DFT results

| Formula | Space group | Functional | Remark | Mass per unit volume [g/cm^3] | Mean nearest-neighbor separation [Å] | Lattice parameter a [Å] | Lattice constant c [Å] | Mean Cr-site bond distance (CN = 8) [Å] |
|---|---|---|---|---|---|---|---|---|
| Cr2Si | P-3m1 | GGA-PBE | doubtful | 6.133 | 2.449 | 4.082 | 4.957 | 2.497 |